Crystal & Space group & Case & Functional & net magnetization [μ_B/atom] \\
\hline
L12 FeNi3(111) & Pm-3m, No. 221 & 8.1 Å thick & DFT-PBEsol & 1.19 \\